{"compound": "gas-phase reaction Zr(MeCp)2Me(OMe) + HF → Zr(MeCp)MeF(OMe) + MeCpH", "method": "transition-state theory on PBE0-D3(BJ)", "remark": "not checked against measurements; the barrier from the reactants' complex may be much higher", "common logarithm of the pseudo-unimolecular rate constant in s⁻¹ at 200 °C with the co-reactant at 100 Pa": -2.4, "common logarithm of the pseudo-unimolecular rate constant in s⁻¹ at 300 °C with the co-reactant at 100 Pa": -1.5, "common logarithm of the pseudo-unimolecular rate constant in s⁻¹ at 400 °C with the co-reactant at 100 Pa": -0.9}
{"compound": "gas-phase reaction Mo(OtBu)6 + H2O → Mo(OH)(OtBu)5 + tBuOH", "method": "transition-state theory on ωB97M-V//PBE0-D3(BJ)", "remark": "not checked against measurements; the barrier from the reactants' complex may be much higher", "common logarithm of the pseudo-unimolecular rate constant in s⁻¹ at 200 °C with the co-reactant at 100 Pa": -16.4, "common logarithm of the pseudo-unimolecular rate constant in s⁻¹ at 300 °C with the co-reactant at 100 Pa": -13.3, "common logarithm of the pseudo-unimolecular rate constant in s⁻¹ at 400 °C with the co-reactant at 100 Pa": -11.1}
{"compound": "gas-phase reaction WMe6 + NH3 → WMe5(NH2) + CH4", "method": "transition-state theory on r2SCAN-D4//PBE0-D3(BJ)", "remark": "not checked against measurements; the barrier from the reactants' complex may be much higher", "common logarithm of the pseudo-unimolecular rate constant in s⁻¹ at 200 °C with the co-reactant at 100 Pa": -4.8, "common logarithm of the pseudo-unimolecular rate constant in s⁻¹ at 300 °C with the co-reactant at 100 Pa": -3.6, "common logarithm of the pseudo-unimolecular rate constant in s⁻¹ at 400 °C with the co-reactant at 100 Pa": -2.8}
{"compound": "gas-phase reaction Zr(OEt)4 + HF → ZrF(OEt)3 + EtOH", "method": "transition-state theory on ωB97M(2)//PBE0-D3(BJ)", "remark": "not checked against measurements; the reactants first form a complex; the barrier from the reactants' complex may be much higher", "common logarithm of the pseudo-unimolecular rate constant in s⁻¹ at 200 °C with the co-reactant at 100 Pa": 6.8, "common logarithm of the pseudo-unimolecular rate constant in s⁻¹ at 300 °C with the co-reactant at 100 Pa": 6.1, "common logarithm of the pseudo-unimolecular rate constant in s⁻¹ at 400 °C with the co-reactant at 100 Pa": 5.6}
{"compound": "the gas-phase reaction SiH2Cl2 + H2O → SiH2Cl(OH) + HCl", "method": "transition-state theory on CCSD(T)//PBE0-D3(BJ)", "remark": "not checked against measurements; the barrier from the reactants' complex may be much higher", "common logarithm of the pseudo-unimolecular rate constant in s⁻¹ at 200 °C with the co-reactant at 100 Pa": -4.8, "common logarithm of the pseudo-unimolecular rate constant in s⁻¹ at 300 °C with the co-reactant at 100 Pa": -3.5, "common logarithm of the pseudo-unimolecular rate constant in s⁻¹ at 400 °C with the co-reactant at 100 Pa": -2.6}
{"compound": "the gas-phase reaction SiH3(NEt2) + H2O → SiH3(OH) + HNEt2", "method": "transition-state theory on ωB97M(2)//PBE0-D3(BJ)", "remark": "not checked against measurements; the barrier from the reactants' complex may be much higher", "common logarithm of the pseudo-unimolecular rate constant in s⁻¹ at 200 °C with the co-reactant at 100 Pa": -6.1, "common logarithm of the pseudo-unimolecular rate constant in s⁻¹ at 300 °C with the co-reactant at 100 Pa": -4.7, "common logarithm of the pseudo-unimolecular rate constant in s⁻¹ at 400 °C with the co-reactant at 100 Pa": -3.7}
{"compound": "the gas-phase reaction CoF2 + H2 → CoHF + HF", "method": "transition-state theory on ωB97M-V//PBE0-D3(BJ)", "remark": "not checked against measurements; the saddle lies below the separated products; oxidative addition wasn't searched", "common logarithm of the pseudo-unimolecular rate constant in s⁻¹ at 200 °C with the co-reactant at 100 Pa": -5.0, "common logarithm of the pseudo-unimolecular rate constant in s⁻¹ at 300 °C with the co-reactant at 100 Pa": -3.2, "common logarithm of the pseudo-unimolecular rate constant in s⁻¹ at 400 °C with the co-reactant at 100 Pa": -2.0}
{"compound": "gas-phase reaction VCp2 + H2O → VCp(OH) + CpH", "method": "transition-state theory on ωB97M(2)//PBE0-D3(BJ)", "remark": "not checked against measurements; the saddle lies below the separated products; the barrier from the reactants' complex may be much higher", "common logarithm of the pseudo-unimolecular rate constant in s⁻¹ at 200 °C with the co-reactant at 100 Pa": -9.6, "common logarithm of the pseudo-unimolecular rate constant in s⁻¹ at 300 °C with the co-reactant at 100 Pa": -7.2, "common logarithm of the pseudo-unimolecular rate constant in s⁻¹ at 400 °C with the co-reactant at 100 Pa": -5.6}
{"compound": "gas-phase reaction Co(acac)3 + H2 → CoH(acac)2 + Hacac", "system": "acac: acetylacetonato", "method": "transition-state theory on r2SCAN-D4//PBE0-D3(BJ)", "remark": "not checked against measurements; oxidative addition wasn't searched", "common logarithm of the pseudo-unimolecular rate constant in s⁻¹ at 200 °C with the co-reactant at 100 Pa": -13.5, "common logarithm of the pseudo-unimolecular rate constant in s⁻¹ at 300 °C with the co-reactant at 100 Pa": -10.1, "common logarithm of the pseudo-unimolecular rate constant in s⁻¹ at 400 °C with the co-reactant at 100 Pa": -7.7}
{"compound": "gas-phase reaction GaEt3 + H2S → GaEt2(SH) + C2H6", "method": "transition-state theory on ωB97M-V//PBE0-D3(BJ)", "remark": "not checked against measurements; the barrier from the reactants' complex may be much higher", "common logarithm of the pseudo-unimolecular rate constant in s⁻¹ at 200 °C with the co-reactant at 100 Pa": -2.8, "common logarithm of the pseudo-unimolecular rate constant in s⁻¹ at 300 °C with the co-reactant at 100 Pa": -1.9, "common logarithm of the pseudo-unimolecular rate constant in s⁻¹ at 400 °C with the co-reactant at 100 Pa": -1.2}
{"compound": "gas-phase reaction Sn(tBu)(NMe2)3 + HF → Sn(tBu)F(NMe2)2 + HNMe2", "method": "transition-state theory on ωB97M(2)//PBE0-D3(BJ)", "remark": "not checked against measurements; the reactants first form a complex; the barrier from the reactants' complex may be much higher", "common logarithm of the pseudo-unimolecular rate constant in s⁻¹ at 400 °C with the co-reactant at 100 Pa": 6.7}
{"compound": "gas-phase reaction TiEt4 + H2O → TiEt3(OH) + C2H6", "method": "transition-state theory on CCSD(T)//PBE0-D3(BJ)", "remark": "not checked against measurements; the barrier from the reactants' complex may be much higher", "common logarithm of the pseudo-unimolecular rate constant in s⁻¹ at 200 °C with the co-reactant at 100 Pa": 0.0, "common logarithm of the pseudo-unimolecular rate constant in s⁻¹ at 300 °C with the co-reactant at 100 Pa": 0.2, "common logarithm of the pseudo-unimolecular rate constant in s⁻¹ at 400 °C with the co-reactant at 100 Pa": 0.4}
{"compound": "gas-phase reaction B(OtBu)3 + H2S → B(OtBu)2(SH) + tBuOH", "method": "transition-state theory on CCSD(T)//PBE0-D3(BJ)", "remark": "not checked against measurements; the barrier from the reactants' complex may be much higher", "common logarithm of the pseudo-unimolecular rate constant in s⁻¹ at 200 °C with the co-reactant at 100 Pa": -11.7, "common logarithm of the pseudo-unimolecular rate constant in s⁻¹ at 300 °C with the co-reactant at 100 Pa": -9.3, "common logarithm of the pseudo-unimolecular rate constant in s⁻¹ at 400 °C with the co-reactant at 100 Pa": -7.5}
{"compound": "gas-phase reaction Ta(NtBu)(NMe2)3 + HF → Ta(NtBu)F(NMe2)2 + HNMe2", "method": "transition-state theory on ωB97M(2)//PBE0-D3(BJ)", "remark": "not checked against measurements; the reactants first form a complex; the barrier from the reactants' complex may be much higher", "common logarithm of the pseudo-unimolecular rate constant in s⁻¹ at 200 °C with the co-reactant at 100 Pa": 5.9, "common logarithm of the pseudo-unimolecular rate constant in s⁻¹ at 300 °C with the co-reactant at 100 Pa": 5.4, "common logarithm of the pseudo-unimolecular rate constant in s⁻¹ at 400 °C with the co-reactant at 100 Pa": 5.0}
{"compound": "gas-phase reaction SiH3(NMe2) + H2O → SiH2(NMe2)(OH) + H2", "method": "transition-state theory on PBE0-D3(BJ)", "remark": "not checked against measurements; the barrier from the reactants' complex may be much higher", "common logarithm of the pseudo-unimolecular rate constant in s⁻¹ at 200 °C with the co-reactant at 100 Pa": -11.0, "common logarithm of the pseudo-unimolecular rate constant in s⁻¹ at 300 °C with the co-reactant at 100 Pa": -8.8, "common logarithm of the pseudo-unimolecular rate constant in s⁻¹ at 400 °C with the co-reactant at 100 Pa": -7.1}
{"compound": "the gas-phase reaction ZrCp2Me2 + NH3 → ZrCp2Me(NH2) + CH4", "method": "transition-state theory on CCSD(T)//PBE0-D3(BJ)", "remark": "not checked against measurements; the barrier from the reactants' complex may be much higher", "common logarithm of the pseudo-unimolecular rate constant in s⁻¹ at 200 °C with the co-reactant at 100 Pa": -6.1, "common logarithm of the pseudo-unimolecular rate constant in s⁻¹ at 300 °C with the co-reactant at 100 Pa": -4.8, "common logarithm of the pseudo-unimolecular rate constant in s⁻¹ at 400 °C with the co-reactant at 100 Pa": -3.7}